Computed values

According to GGA-PBE, the neutral silicon vacancy (next to 1 Ge and 3 Si) in SnSi₂Ge₃ (space group P3m1) (supercell of 24 atoms) has a N(E) within ~0.4 eV of E_F of 0.224 states/eV per atom.
According to r²SCAN, magnesium replacing titanium (site 1 of 2) in TiHfSi₃Ge (space group Cm) (1 out of 4) has a N(E) within ~0.4 eV of E_F of 0.224 states/eV per atom.
According to GGA-PBEsol, the neutral silicon vacancy (site 5 of 5) in Si₅C₃Ge₂ (space group Cm) (supercell of 30 atoms) (remark: doubtful: the average over energy may be far from the value at the Fermi level itself, and can even change the other way) has a N(E) within ~0.4 eV of E_F of 0.139 states/eV per atom.
According to GFN1-xTB (tight binding), a neutral Si vacancy (site 1 of 3) in GeSi7 (space group R3) (32-atom cell) has a N(E) within ~0.4 eV of E_F of 0.288 states/eV per atom.
According to r²SCAN, phosphorus replacing carbon in Ge₃C (space group P2/m) (with 25% phosphorus) has a N(E) within ~0.4 eV of E_F of 0.195 states/eV per atom.
According to rSCAN, Hf₄C₃N (space group Pm3̄m) has a N(E) within ~0.4 eV of E_F of 0.176 states/eV per atom.
At the LAK level, LiInO (space group P4/mmm) (-1.5% biaxial strain in the (001) plane, indexed on the ordered cell) shows a N(E) within ~0.4 eV of E_F of 0.126 states/eV per atom.
According to r²SCAN, silver replacing gold in AuZr₂ (space group I4/mmm) (1 out of 9) (remark: doubtful: the average over energy may be far from the value at the Fermi level itself, and can even change the other way) has a N(E) within ~0.4 eV of E_F of 0.586 states/eV per atom.